Calculated properties

At the DFT-r2SCAN level, triclinic Ta3Ti2VC6 (P-1) shows an a of 3.102 Å, a b-axis lattice constant of 5.341 Å and a lattice parameter c of 8.169 Å.